formula  system  method  Mo-H bond length (bond that breaks during the reaction) [Å]  Mo-H MBO (bond broken on reaction)  separation of the carbon and hydrogen atoms between which the reaction forms a bond [Å]  Mayer bond order for the carbon–hydrogen bond established in the course of the reaction
the reactant complex of the gas-phase abstraction MoHCp(CO)3 + CH3 → MoCp(CO)3 + CH4  doublet  ωB97X-D3(BJ)  1.70  0.72  3.64  0.00